Calculated properties

Formula, Symmetry, System, Method, Remark, Isotropic ⁶⁹Ga hyperfine coupling a [MHz], Axial ⁶⁹Ga hyperfine coupling b (A∥ = a + 2b) [MHz]
α-GaN, -, "Mg_Ga-Cd_Ga, charge -1, spin 1/2, about Cs symmetry, nucleus: Ga with 4 N at 1.92 to 1.97 Å, 4.43 Å from the atom with the most spin, mean of 2 alike", DD-PBE0 on HSE06 geometries, the isotropic part lacks core polarization, -9.77, 1.06
beta-Ga₂O₃, "C2/m, No. 12", "S_O-S_O, charge +1, spin 1/2, on the O site with 3 Ga at a mean 1.91 Å and the O site with 3 Ga at a mean 1.91 Å, about Ci symmetry, nucleus: Ga with 4 O at 1.83 to 1.86 Å, 4.77 Å from the atom with the most spin, mean of 2 alike", r²SCAN on HSE06 geometries, this charge is never the stable one; the isotropic part lacks core polarization; in a test radical the isotropic part was over 25% off the all-electron value, 16.0, 1.37